Calculations on Na₂ScO₆I(11-20) (R-3, rhombohedral) (5.5 Å thick film) with HSE06 yield a surface energy σ of 1.18 J/m².